First-principles data

Calculations on a lead-on-silicon substitution in β-silicon nitride (charge -1, spin 1/2, about Cs symmetry, nucleus: Si with 4 N at 1.66 to 1.77 Å, 3.08 Å from the atom with the most spin, mean of 2 alike) with PBEsol on HSE06 geometries (remark: this charge is never the stable one; the isotropic part lacks core polarization) yield a ²⁹Si isotropic hf coupling (A_xx + A_yy + A_zz)/3 of 3.17 MHz and an anisotropic part b of the silicon-29 hyperfine interaction (where A∥ = a + 2b) of -1.36 MHz.
Calculations on the reaction O(surface) + 1/2 S2(g) → S(surface) + 1/2 O2(g) on initially clean amorphous Al2O3 with 14.4 O atoms per nm² replaced by S (cell area 1.11 nm²) with r²SCAN+rVV10 (remark: not checked against measurements; a rebuilt layer, which a real surface needn't reach; one patch of a glass that a learned potential made; the slab may be too thin) yield a mean reaction energy between zero coverage and this coverage of 2.48 eV.
Calculations on a neutral Y atom on Al's site in H-covered AlN(000-1) (H on three top atoms in four, 1.00 nm² cell) with RPBE//r²SCAN+rVV10 (remark: r2SCAN+rVV10 missed its lab check; includes a rearrangement of the surface) yield a segregation energy from the sixth atomic layer to the fourth atomic layer (negative if favourable) of -0.30 eV.
Calculations on a surface O atom (bonded to H and Si, and to B of the adsorbate; donating an H bond to O; 0.2 Å below the adsorbate-free surface's top heavy atom) beside intact adsorbed BH3 on (0001) surface of α-quartz (SiO2) with 9.7 geminal silanol groups per nm² (adsorbate coverage of 0.70 per nm²) with PBEsol ΔSCF on r²SCAN+rVV10 geometries (remark: its lab check passed, but had no case like this) yield an O 1s core-level binding energy (CLBE, from the surface's pre-adsorption vacuum level, aligned to one measured peak) of 539.16 eV and an O 1s CLS relative to the substrate component of 1.18 eV.
With r²SCAN with half a core hole, we obtain for an O atom (of a hydroxyl; neighbours Ga at 1.91 Å (which has 5 O), Ga at 2.07 Å (5 O), In at 2.31 Å (6 O); H at 1.003 Å; 1.0 Å from the defect) at interstitial H (charge +1; as a hydroxyl; nearest metals Ga at 2.3 Å, Ga at 2.5 Å, Ga at 2.6 Å, In at 2.8 Å and In at 2.9 Å) in a-InGaO (In:Ga = 1:2) (remark: such values missed their lab check; a learned potential made the glass) a defect-induced shift of the same atom's O K-edge onset of 2.03 eV and a defect-induced shift of the same atom's O K-edge absorption centroid of 1.42 eV.
Calculations on a fluorine-on-oxygen substitution complexed with an aluminum-on-titanium substitution in rutile (titanium dioxide) (charge 0, atom: Al with 5 O at 1.87 to 1.94 Å and 1 F at 1.91 Å, part of the defect) with PBEsol ΔSCF on r²SCAN geometries (remark: such values missed their lab check, which had only other elements) yield an Al 2p core-level binding energy shift relative to substitutional Al on the Ti site in charge state -1 of 0.21 eV.
With ωB97M-V/SMD//B3LYP-D4 with 12 explicit outer waters, we obtain for the acid dissociation [Co(CH2N5)2(H2O)4] ⇌ [Co(CH2N5)2(OH)(H2O)]⁻ + H⁺ + 2 H2O in water (ligand, in any protonation state: 5-aminotetrazolate) (remark: this method missed its lab check; the method's mean absolute error on like measurements is 1.6 log units) an acid ionization constant (pK_a) at 25 °C of 11.7 and a standard Gibbs free energy change for the reaction at 25 °C of 66.7 kJ mol⁻¹.
Calculations on Zn_Rh at the Σ5 (310)[001] STGB of CsCl-type RhAl (solute swapped for a Rh atom 2.1 Å from the plane of the boundary, one per 0.84 nm² of boundary area) with r²SCAN (remark: not checked against measurements) yield a solute segregation energy, referenced to a substitutional site in bulk RhAl (negative values favour segregation) of -0.61 eV.
With r²SCAN + Landauer transport, we obtain for Ni at the Σ7 (321) symmetric tilt boundary with a [-111] tilt axis in fcc copper (solute in place of Cu, solute density per area 4.18 nm⁻²) (remark: this method missed its lab check on pure metals' clean boundaries; the solute hardly binds there; the solute's site lies off the boundary plane; may not be converged) a solute-induced increase in specific grain boundary resistance of 0.066 fΩ m², an areal resistance of 0.223 fΩ m², an average probability of electron reflection of 20.3 % and a ballistic Landauer conductance per unit area of 0.9120 ×10¹⁵ S/m².
Calculations on a silicon-on-lanthanum substitution complexed with a germanium-on-lanthanum substitution in hexagonal lanthanum oxide (charge +1, spin 1/2, about C1 symmetry, nucleus: La with 7 O at 2.31 to 3.01 Å, 4.88 Å from the atom with the most spin) with HSE (remark: this charge is never the stable one) yield a net spin within the atom's Voronoi cell of 0.004 electrons, an integrated p spin density inside the atomic PAW sphere of 0.001 electrons and a d-orbital spin population in the atom's PAW sphere of 0.001 electrons.
With r²SCAN with half a core hole, we obtain for an O atom (neighbours Ga at 1.80 Å (which has 4 O), Zn at 1.94 Å (5 O), Zn at 1.96 Å (4 O)) in a-GaZnO (Ga:Zn = 1:1) (defect-free, melt-quenched sample 2, broadened by 1 eV, energy scale aligned to the experimental peak of ZnO) (remark: not checked against measurements; a learned potential made the glass) an O K-edge XAS peak cross-section (1st of 3 peaks) of 0.96 Mb, a σ_abs at O K-edge peak 2 of 3 of 0.85 Mb and an O K-edge absorption cross section at the 3rd of 3 peaks of 0.69 Mb.
With HSE06 ΔSCF on r²SCAN+rVV10 geometries, we obtain for an F atom (bonded to Hf of the surface) of reacted MoF6 (split into F5Mo (on Hf and O) and F (on Hf)) on fluorinated monoclinic HfO2(001), with 7.6 bridging F per nm² (coverage 0.95 per nm²) (remark: its lab check passed, but had no case like this; one of several forms of this termination; the surface is metastable, as it has a lower form; other products may be lower) a F 1s core-level binding energy (CLBE, from the surface's pre-adsorption vacuum level, aligned to one measured peak) of 689.88 eV.